DFT results

Task: estimate the hybrid DFT (HSE06) result for N_i in alpha-bismuth telluride.
Answer: distance from the N atom to its nearest neighbour, Te (charge 0) 1.98 Å and distance from the N atom to its nearest neighbour, Te (charge -1) 2.06 Å